Computed values

PtNiCuAl3 (P3m1, no. 156) by EAM (force field) → volume per atom 14 Å³ per atom
Pd4Mg3In5 (P-43m, no. 215) by r²SCAN+rVV10 → volume per atom 21 Å³ per atom
SrCaO2 (P4/mmm, no. 123) by r²SCAN → volume per atom 16 Å³ per atom
SiGe (Iba2, no. 45) by r²SCAN → volume per atom 20 Å³ per atom